Simulation summary

compound & space group & case & experiment & theory & remark & result \\
\hline
Al & - & (0001) slab, about 12 Å thick, with Ni for the outermost Al & - & PBE & - & mean distance to the nearest neighbour 2.477 Å; height between the outermost atoms 8.077 Å; distance from a replaced site to the nearest atom of the rest of the film 2.386 Å \\
Al5P4As & Imm2, no. 44 & (100) facet, 7.8 Å film & - & r2SCAN & - & surface energy 1.0 J/m2 \\
Ta7NbC2N2 & Pm, no. 6 & - & - & r2SCAN & - & density of states within about 0.4 eV of the Fermi level 0.365 states/eV per atom; energy of mixing from Nb4CN and Ta4CN in the P21/m structure -9.924 meV/atom \\
ZrGeTe & P4/nmm & (100) surface, 9.6 Å film & - & r2SCAN & - & surface energy 1.3 J/m2 \\
NbTaC & P3m1, no. 156 & (11-20) facet, 4.7 Å film & - & r2SCAN & - & work function 3.5 eV \\
2H-TaS2 & - & freestanding sheet, 3 layers & - & optB86b-vdW & - & calculated band gap 0.0 eV \\
RbAsF6 & R-3, no. 148 & (11-20) facet, 7.8 Å film & - & PBE & - & ionization energy 9.4 eV \\
Hf3ZrO8 & I-42m & neutral H interstitial, 24-atom cell, from the pure elements & - & PBEsol & doubtful: it includes the strain energy of another functional's geometry & formation energy 2.6 eV \\
monoclinic LaTaO4 & - & neutral vacant oxygen site (Va_O) (site 3 of 4), 24-atom cell, from the pure elements & - & MACE-MPA-0+D3(BJ) (machine-learned potential) & - & formation energy 6.8 eV \\
rhombohedral Bi2Se3 & - & freestanding sheet, 2 layers & - & r2SCAN+D3(BJ) & - & electron affinity 5.0 eV \\
Ir2Co3 & Immm, no. 71 & - & - & PBE & - & volume 12 Å³/atom \\
AlB5N6 & Cm, no. 8 & neutral vacant nitrogen site (Va_N) (site 6 of 6), 36-atom cell & - & r2SCAN & - & calculated widest gap near the Fermi level 2.208 eV; calculated gap between filled and empty levels 0.468 eV \\
Si & I41/amd, no. 141 & under +1% of biaxial strain in the (001) plane & unstrained Si (phase not stated): band gap = 1.12 eV (near room temperature) & AM05 & - & calculated widest gap near the Fermi level 0.382 eV; calculated gap between filled and empty levels 0.382 eV \\
CoNiAl2 & P21, no. 4 & (001) facet, 9.1 Å film & - & vdW-DF2 & doubtful: it includes the strain energy of another functional's geometry & surface energy 2.0 J/m2 \\
Ta2O5 & Cmmm, no. 65 & (110) facet, 11.1 Å film & Ta2O5 (phase not stated): electron affinity = 3.3 eV & PBE & - & electron affinity 4.1 eV \\
PdPtSTe & R3m, no. 160 & freestanding sheet, 2 layers & - & rev-vdW-DF2 & doubtful & work function 5.8 eV \\